First-principles data

amorphous InGaZnO4 (cooled at 270 K/ps), O atom (bonded to 1 Ga and 3 Zn; 3.59 Å from the defect) at an O vacancy holding two H (charge +2; as one H on metal and a hydroxyl; the missing O was bonded to 2 In, 1 Ga and 1 Zn; nearest metals Ga at 1.7 Å, Zn at 2.2 Å, In at 2.3 Å, In at 2.3 Å and In at 3.7 Å)
functional: LAK on r2SCAN geometries
remark: such values missed their lab check; a learned potential made the glass
oxygen-17 quadrupolar coupling C_Q: -4.11 MHz